Simulation summary

According to r2SCAN+rVV10, the etch step (*O)3Si(OH) + H3PO4(g) → (*O)2Si(OH)(OPO(OH)2) + *OH (H3PO4 breaking the Si-O back bond) on hydroxylated α-cristobalite SiO₂(101) (4.9 OH/nm², single silanols) (simulation box with 1.63 nm² in-plane area) (remark: not checked against measurements) has an adsorption energy of the pre-reaction complex (negative if exothermic) of -1.35 eV, a ΔE (separated reactants → product) of -0.13 eV and a reaction energy from separated reactants to product at the most favorable site found of -0.83 eV. At the rev-vdW-DF2//r2SCAN+rVV10 level, EtOH adsorbed on hydroxylated wurtzite ZnO(0001), with 5.6 bridging OH per nm² (undissociated, 0.92 molecules/nm²) (remark: not checked against measurements; the slab has an unscreened polarization field; at best metastable, as a reacted form is lower in r2SCAN+rVV10; a bond of the surface opens) shows an E_slab+ads − E_slab − E_ads,free of -1.13 eV. According to scalar-relativistic CCSD(T), a pair of neutral Li and Tl atoms in vacuum (lowest state found, head-on (180° c.m. scattering), c.m. energies) (remark: not checked against measurements; lacks spin-orbit coupling, which matters here) has a minimum approach distance at an energy of 1 eV of 1.953 angstrom, a minimum approach distance at an energy of 3 eV of 1.695 angstrom, a minimum approach distance at an energy of 10 eV of 1.369 angstrom, a minimum approach distance at an energy of 30 eV of 1.079 angstrom and a minimum approach distance at an energy of 100 eV of 0.794 angstrom. According to rev-vdW-DF2, CH₃CNCH adsorbed on the Al/Ir-terminated IrAl(110) surface has a q_ads (Bader) of -0.31 e, a ΔΦ upon adsorption (1 adsorbate per 1.02 nm²) of -0.19 eV and an upper end of the adsorbate's harmonic vibrational spectrum of 3031 cm^-1. According to HISS, one added water molecule (whole or as two hydroxyls) in amorphous Ga-Zn oxide (Ga:Zn = 1:2) (at a site beside a void where it rests at charge 0 as two hydroxyls, with O bonded to Ga at 1.92 Å, Zn at 2.13 Å, Zn at 2.16 Å, and O bonded to Ga at 1.86 Å, Zn at 2.16 Å) (remark: a learned potential made the glass; not checked against measurements, and a related check on crystals missed; one site in one model) has an energy of the hydroxyl pair with respect to the undissociated molecule of -0.10 eV. According to HSE06//r2SCAN+rVV10, initially clean bixbyite Y₂O₃(111) after adsorption of 9.3 HCl/nm² (periodic surface cell, 1.94 nm² in area) (remark: a rebuilt layer, which a real surface needn't reach) has a surface-modification-induced change in vacuum level relative to the electrostatic potential at the slab center of 1.96 eV. At the LAK with a full core hole on r2SCAN geometries level, an O atom (neighbours Ga at 1.80 Å (which has 4 O), In at 2.08 Å (6 O), In at 2.31 Å (5 O)) in InGaZnO₄ (amorphous, quench rate = 3 K/ps) (sample 1, generated by quenching, no defect introduced, smeared by 1 eV, energy axis anchored to the peak position measured for ZnO) (remark: not checked against measurements; a learned potential made the glass) shows a peak absorption cross section at the oxygen K edge (1st peak out of 2) of 0.92 Mb and an O K-edge absorption cross section at the 2nd of 2 peaks of 0.87 Mb. At the r2SCAN-D4//ωB97X-D3(BJ) level, the gas-phase dissociative electron attachment e⁻ + Zr(MeCp)Me(OMe) → Zr(MeCp)Me⁻ + OCH3 (remark: not checked against measurements; a ground state's spin is unsure) shows a thermodynamic threshold (T = 0 K) of 4.35 eV. At the PBE0-D3(BJ)//ωB97X-D3(BJ) level, the gas-phase dissociation ZnH(vinyl) → ZnH + C2H3 (remark: not checked against measurements) shows a bond dissociation energy at 0 K of 3.31 eV. At the harmonic transition-state theory on r2SCAN+rVV10//rev-vdW-DF2 level, the reaction Me-amd* → CH3NC(CH3)NCH2* + H* on Al/Ni-terminated NiAl(110) (Me-amd: N,N'-dimethylacetamidinate) (remark: the same calculation in rev-vdW-DF2 missed its lab check on barriers) shows a log10 of the forward rate constant in s⁻¹ at 200 °C of 4.0, a log10 of the forward rate constant in s⁻¹ at 300 °C of 5.5, a log10 of the forward rate constant in s⁻¹ at 400 °C of 6.5 and a 300 °C reverse rate constant per site at unit coverages, log10(k/s⁻¹) of 5.1. At the HSE06 on r2SCAN geometries level, an O atom (bonded to 3 Ga; 2.56 Å from the defect) at interstitial H (charge +1; as a hydroxyl; nearest metals Ga at 2.2 Å, Ga at 2.3 Å, Ga at 2.6 Å, Ga at 2.9 Å and Ga at 2.9 Å) in amorphous Ga2O3 (remark: such values missed their lab check; a learned potential made the glass; includes a lasting rearrangement of the glass) shows a ¹⁷O QCC (C_Q) of 5.21 MHz. At the rev-vdW-DF2 level, the reaction CuCl* → Cu* + Cl* on Al-terminated θ-CuAl2(001) precovered with 2.7 Al per nm² (slab area 1.46 × 10⁻¹⁴ cm² per cell) (remark: this method missed its lab check on clean surfaces' barriers; the saddle has no imaginary mode on a rigid slab) shows an Ea,rev (from separately adsorbed products) of 0.40 eV and an apparent activation barrier, referenced to the gas-phase reactant of -3.80 eV. According to DFT-PBEsol, diffusion of interstitial boron in C-type Sc₂O₃ (path: the lowest for long-range travel, charge +3) (remark: not checked against measurements) has an Em of 1.98 eV. According to ωB97M-V without VV10//ωB97X-D3(BJ), gaseous GeMe3(OiPr) (name: isopropoxytrimethylgermane) (remark: not checked against measurements) has a mean electronic polarisability at zero frequency of 16.4 Å3. According to CCSD(T)//ωB97X-D3(BJ), HfF₂Cl₂ → HfFCl₂ + F (gas phase) (remark: not checked against measurements) has a bond dissociation energy at 0 K of 6.89 eV. According to r2SCAN+rVV10, Gd_Hf–V_O pair at the 180° (010) DW in polar o-phase HfO₂ (Pca2_1) (with tetragonal displacements continuing across the wall and no slip of the polar layers, defect associate of charge +1 occupying (0, 0, 0) and (0.25, -0.25, 0.25) in reduced coordinates of the nonpolar parent, 3-fold coordinated oxygen site, 53 Å² of wall per associate) (remark: not checked against measurements; uncorrected for its images' field, which can attract the wall; the defect changes its form as the wall passes) has an absolute energy difference between the two domains of 0.093 eV. At the CCSD(T)//PBE0-D3(BJ) level, the gas-phase reaction As(OEt)3 + NH3 → As(NH2)(OEt)2 + EtOH (remark: not checked against measurements) shows a molar enthalpy of reaction, Δ_rH_m, at 298 K of 29.7 kJ mol⁻¹. According to rev-vdW-DF2, Sc(cyclo[C(CH2)CHCHCHCH])(MeCp) adsorbed on Sc/Si-terminated ScSi(010) (axes c < a < b) has a shortest Sc-Si distance (adsorbate Sc, surface Si) of 2.81 angstrom, a minimum Sc-Sc bond length between adsorbate and surface of 3.42 angstrom, a shortest C-Sc distance (adsorbate C, surface Sc) of 2.38 angstrom, a shortest H-Sc distance (adsorbate H, surface Sc) of 2.13 angstrom, a length of the longest Sc-C bond within the adsorbed species of 2.64 angstrom and a maximum C-C bond length within the adsorbate of 1.50 angstrom. According to ωB97M-V//ωB97X-D3(BJ), an intermediate of the gas-phase ligand exchange HfCl4 + Al(CH3)3 → Hf(CH3)Cl3 + Al(CH3)2Cl (singlet, with both the old and the new bonds) (remark: not checked against measurements) has a relative enthalpy ΔH at 298 K (isolated reactants taken as zero) of -72.8 kJ mol⁻¹. According to DFT-PBEsol, barium-doped HfO₂, antipolar orthorhombic phase (Pbca), 3.12% of cation sites doped, 1.56% of oxygen sites vacant as compensation (εxx = εyy = +2% referred to the polar phase's (001) plane, this phase's own lowest-energy orientation, one SQS realization, Hf₃₁BaO₆₃) (remark: not checked against measurements) has a shortest cell edge in the pseudocubic setting of 4.931 angstrom, a bpc (apc ≤ bpc ≤ cpc) of 5.121 angstrom and a longest cell edge in the pseudocubic setting of 5.354 angstrom. According to r2SCAN-D4//ωB97X-D3(BJ), the gas-phase ion-pair formation e⁻ + HfCpMe2 → HfCpMe⁺ + CH3⁻ + e⁻ (remark: not checked against measurements) has a thermodynamic threshold (T = 0 K) of 9.11 eV. According to DFT (r2SCAN), a Ga atom (bonded to 4 O; 2.77 Å from the defect) at interstitial H (charge +1; as a hydroxyl; nearest metals Ga at 2.4 Å, Ga at 2.5 Å, Ga at 2.8 Å, Ga at 2.8 Å and In at 3.2 Å) in amorphous 2:3:1 indium-gallium-zinc oxide (remark: such values missed their lab check; a learned potential made the glass) has a C_Q(⁷¹Ga) of 10.3 MHz and an electric field gradient asymmetry parameter of 0.70. According to a collision-limit estimate on CCSD(T)//PBE0-D3(BJ), the gas-phase reaction SF4 → SF3 + F (remark: not checked against measurements) has a log10 of the upper-bound first-order rate constant (s⁻¹) in the high-pressure limit at 200 °C of -25.3, a log10 of the upper-bound first-order rate constant (s⁻¹) in the high-pressure limit at 300 °C of -17.7 and a log10 of the upper-bound first-order rate constant (s⁻¹) in the high-pressure limit at 400 °C of -12.3. According to ωB97M-V//ωB97X-D3(BJ), vapor-phase Ta(OH) splitting into one tantalum atom and OH (remark: not checked against measurements; includes a large, rough spin-orbit shift; an atom's spin-orbit lowering may be too small) has a bond dissociation energy at 0 K of 4.68 eV. According to transition-state theory on optB88-vdW//r2SCAN+rVV10, the reaction Hf(NMe2)4 → Hf(NMe2)3* + NMe2* (Hf(NMe2)4 = tetrakis(dimethylamido)hafnium) at a full inhibitor layer of (dimethylamino)trimethylsilane (bound by SiMe3(NMe2) → SiC3H9* + C2H6N*; 1.3 per nm²), less one molecule per cell, on clean C54-TiSi₂(001) (surface cell area 1.57 nm², p = 10 Pa) (remark: not checked against measurements; the slab has a lower form; with estimated vibrations) has an Arrhenius activation energy for reaction from the adsorbed state (250 °C) of 0.18 eV, a log k (base 10, k in s⁻¹) for the surface reaction from the adsorbed state at 250 °C of 11.3, a log10 kr (reverse reaction, kr in s⁻¹) at 250 °C of 8.2 and a log10(forward TOF / s⁻¹) at 250 °C, without the back reaction of 4.1. At the r2SCAN + Boltzmann transport with a constant mean free path level, NiAs₂ (Pbca) (r²SCAN geometry, a < b < c setting) (remark: this method missed its lab check; a component's sign depends on the scattering that is assumed; the bands' parts of the mean Hall coefficient nearly cancel, so unequal scattering could change even its sign) shows a weak-field ordinary Hall coefficient at 295 K with the magnetic field along the a axis of -8.84 ×10⁻¹⁰ m³/C, an initial slope dρ_H/dB of the ordinary Hall resistivity for B ∥ b at 295 K (negative if electron-like) of 6.46 ×10⁻¹⁰ m³/C, an initial slope dρ_H/dB of the ordinary Hall resistivity at 295 K for B ∥ c (negative if electron-like) of -8.61 ×10⁻¹⁰ m³/C and an orientationally averaged weak-field ordinary Hall coefficient at 295 K of -3.66 ×10⁻¹⁰ m³/C. At the DFT (r2SCAN) level, Hf₂Ni₃Si₄ (Cmce) (structure optimized with r2SCAN, axes chosen so that b > c > a) shows a resistivity–mean free path product for transport along a, constant-λ approximation of 14.3 ×10⁻¹⁶ Ω m², a (ρ₀λ)_b, constant mean free path of 37.6 ×10⁻¹⁶ Ω m², a (ρ₀λ)_c, constant mean free path of 19.3 ×10⁻¹⁶ Ω m² and a ρλ product (constant mean free path, from the direction-averaged conductivity) of 20.3 ×10⁻¹⁶ Ω m². According to DFT (LDA), the rock-salt polymorph of MgO (epitaxial (001) film at -1% misfit strain, I4/mmm symmetry, apc ≤ bpc, single-domain state at 0 K, strain held fixed) (remark: not checked against measurements; r2SCAN+rVV10 misses the rise in permittivity seen in real (Be,Mg)O films) has a cross-plane relative permittivity εr from the D–E chord between ±1 MV/cm of 10.4, an induced out-of-plane polarisation at a field of 1 MV/cm of 0.83 μC/cm2 and an energy-storage density W at 1 MV/cm normal to the film of 0.41 J/cm³. At the r2SCAN-D4//ωB97X-D3(BJ) level, the gas-phase ion-pair dissociation e⁻ + RhF₃ → RhF₂⁺ + F⁻ + e⁻ (remark: not checked against measurements) shows a thermodynamic threshold (T = 0 K) of 10.30 eV. At the PBEsol ΔSCF on HSE06 geometries level, an added F atom (bonded to 3 Ga at 1.95 to 2.19 Å; 1.1 Å into the β-Ga2O3 from the interface) at an O vacancy with added F (charge +1; 1.1 Å into the β-Ga2O3 from the interface) in a stack of amorphous Al2O3 on β-Ga2O3(-201) (remark: atoms' shifts narrowly missed their lab check; one small model of the interface; the glass has partly ordered) shows a core-level F 1s binding energy (from the valence band maximum of β-Ga2O3, calibrated to one measured line) of 684.91 eV. According to hybrid DFT (HSE06), magnesium on the silicon site (Mg(Si)) in β-Si₃N₄ (P6₃/m) (charge 0, spin 1, about Cs symmetry, nucleus: Mg with 4 N at 1.91 to 2.02 Å, part of the defect, 1.98 Å from the atom with the most spin) (remark: the isotropic part lacks core polarization) has a ²⁵Mg isotropic hyperfine coupling constant of 3.06 MHz and an anisotropic ²⁵Mg hyperfine coupling constant b (A∥ = a + 2b) of -0.10 MHz. At the DFT (r2SCAN) level, S at the Σ5 (001) twist GB in bcc Mo (ground-state solute position, one solute per 0.99 nm² of boundary) shows a solute-to-nearest-Mo distance for the S solute of 2.33 angstrom, a net Bader charge of the S solute of -1.25 e and a S solute Voronoi volume of 12.5 Å3.